DFT results

* tetragonal Mn2RhPt [I4/mmm], reaction: release_Mn: the RPA on a reaction (on r2SCAN's orbitals) random-phase approximation (RPA) energy change ΔE on releasing solid manganese 0.75 eV per Mn atom